transition-state theory on ωB97M-V//r2SCAN+rVV10 run on α-cristobalite SiO2(101) with single silanols (one OH per surface Si) at 4.9 per nm², reaction O-HfCl(OH)2* + H2O → O-Hf(OH)3* + HCl (co-reactant's ligand exchange; following O-H* + HfCl4 → O-HfCl3* + HCl and then O-HfCl3* + H2O → O-HfCl2(OH)* + HCl and then O-HfCl2(OH)* + H2O → O-HfCl(OH)2* + HCl; the grafted Hf is bonded to one O and one OH of the surface), cell cross-section 1.63 nm² parallel to the surface (remark: r2SCAN+rVV10 missed its lab check on barriers; the products lie above the transition state; the saddle may be that of another motion) finished: log10 of the rate of crossing the barrier in s⁻¹ (from the gas at 1 Torr, per free site, 100 °C) = 1.0, log10 of the rate of crossing the barrier in s⁻¹ (from the gas at 1 Torr, per free site, 200 °C) = 1.3, log10 of the rate of crossing the barrier in s⁻¹ (from the gas at 1 Torr, per free site, 300 °C) = 1.6, log10 of the rate of crossing the barrier in s⁻¹ (from the gas at 1 Torr, per free site, 400 °C) = 1.8, log10 of the rate constant of crossing the barrier in s⁻¹ (from the adsorbed state, 100 °C) = 1.5, log10 of the rate constant of crossing the barrier in s⁻¹ (from the adsorbed state, 200 °C) = 3.8
transition-state theory on r2SCAN+rVV10 run on otherwise H-saturated Ge(001)(2×1), reaction NH3(g) → NH2* + H* (dissociative adsorption) at the two atoms of one dimer (bare Ge and bare Ge), cell cross-section 2.56 nm² parallel to the surface (remark: this method missed its lab check on barriers) finished: log10 of the rate of crossing the barrier in s⁻¹ (from the gas at 1 Torr, per free site, 300 °C) = 2.1, log10 of the rate of crossing the barrier in s⁻¹ (from the gas at 1 Torr, per free site, 400 °C) = 2.1, log10 of the rate of crossing the barrier in s⁻¹ (from the gas at 1 Torr, per free site, 500 °C) = 2.2, log10 of the rate constant of crossing the barrier in s⁻¹ (from the adsorbed state, 300 °C) = 3.0, log10 of the rate constant of crossing the barrier in s⁻¹ (from the adsorbed state, 400 °C) = 4.4, log10 of the rate constant of crossing the barrier in s⁻¹ (from the adsorbed state, 500 °C) = 5.3
transition-state theory on HSE06-D3(BJ)//r2SCAN+rVV10 with a CCSD(T) cluster correction run on 2×1-reconstructed silicon (001) surface passivated with hydrogen, reaction SnCl2(g) + H* → SnHCl2* (insertion in a surface bond) at a surface Ge atom next to Si, calculated in a cell of 2.36 square nanometers (remark: not checked against measurements) finished: log10 of the rate of crossing the barrier in s⁻¹ (from the gas at 1 Torr, per free site, 400 °C) = -5.2, log10 of the rate of crossing the barrier in s⁻¹ (from the gas at 1 Torr, per free site, 600 °C) = -3.6, log10 of the rate of crossing the barrier in s⁻¹ (from the gas at 1 Torr, per free site, 800 °C) = -2.6, log10 of the rate of crossing the barrier in s⁻¹ (from the gas at 1 Torr, per free site, 1000 °C) = -1.8, log10 of the rate constant of crossing the barrier in s⁻¹ (from the adsorbed state, 400 °C) = 1.3, log10 of the rate constant of crossing the barrier in s⁻¹ (from the adsorbed state, 600 °C) = 3.9
transition-state theory on HSE06-D3(BJ)//r2SCAN+rVV10 with a CCSD(T) cluster correction run on Si(111) surface covered with adsorbed chlorine, reaction H2(g) + Cl* → H* + HCl(g) (exchange with a surface group; the two bonds swap partners) at a surface Si atom, cell cross-section 1.15 nm² parallel to the surface (remark: not checked against measurements; a higher saddle may lie on the way) finished: log10 of the rate of crossing the barrier in s⁻¹ (from the gas at 1 Torr, per free site, 400 °C) = -15.0, log10 of the rate of crossing the barrier in s⁻¹ (from the gas at 1 Torr, per free site, 600 °C) = -10.6, log10 of the rate of crossing the barrier in s⁻¹ (from the gas at 1 Torr, per free site, 800 °C) = -7.9, log10 of the rate of crossing the barrier in s⁻¹ (from the gas at 1 Torr, per free site, 1000 °C) = -6.0